First-principles data

crystal & space group & system & theory & result \\
\hline
In2Ga2N3As & R3m, No. 160 & - & DFT-r2SCAN & average DOS within approximately ±0.4 eV of the Fermi level 0.066 states/eV per atom \\
ZrMoN2 & P-6m2, No. 187 & - & MS-B86bl & average DOS within approximately ±0.4 eV of the Fermi level 0.391 states/eV per atom \\
NiSnTe4 & P2/m & - & GAM & average DOS within approximately ±0.4 eV of the Fermi level 0.538 states/eV per atom \\
(10-11)-oriented Ba2SeH2 surface & P-3m1, No. 164 & 10.4 Å slab & PET-OMat-S (machine-learned potential) & specific surface energy 0.57 J/m2 \\